First-principles data

ordered Sn<sub>0.25</sub>Ge<sub>0.25</sub>Si<sub>0.5</sub>O<sub>2</sub> (Pm), +0.75% (001) biaxial strain by PBEsol → harmonic average of the effective mass of holes over crystal directions 1.328 m_0, strain energy 1.227 meV atom⁻¹, ⟨σ<sub>∥</sub>⟩ (tension positive) 2.841 GPa
Br1 Cs1 P1 Sc1 (R3m) by PBE (remark: doubtful) → harmonic average of the effective mass of holes over crystal directions 1.702 m_0
F3 O4 P1 Sn3 (R3), -1% (0001) biaxial strain by LDA → harmonic average of the effective mass of holes over crystal directions 2.472 m_0, strain energy 0.466 meV atom⁻¹, ⟨σ<sub>∥</sub>⟩ (tension positive) -0.483 GPa
ordered K<sub>0.5</sub>Li<sub>0.5</sub>TaO<sub>3</sub> (R3) by LDA (remark: doubtful) → harmonic average of the effective mass of holes over crystal directions 1.943 m_0
rubidium fluorosulfite (P2<sub>1</sub>/m) by mBJ (remark: doubtful) → harmonic average of the effective mass of holes over crystal directions 6.438 m_0
Pb3Zr2SnO9 (Amm2) by PBE+U (remark: doubtful) → harmonic average of the effective mass of holes over crystal directions 1.764 m_0
As1 Ba1 Mg2 P1 (P4mm) by PBE → harmonic average of the effective mass of holes over crystal directions 0.523 m_0, elastic stiffness c11 82.38 GPa, elastic stiffness c12 10.43 GPa, elastic stiffness c13 24.83 GPa, elastic stiffness c33 63.30 GPa
antimony(III) iodide (P6<sub>3</sub>) by rev-vdW-DF2 → harmonic average of the effective mass of holes over crystal directions 3.402 m_0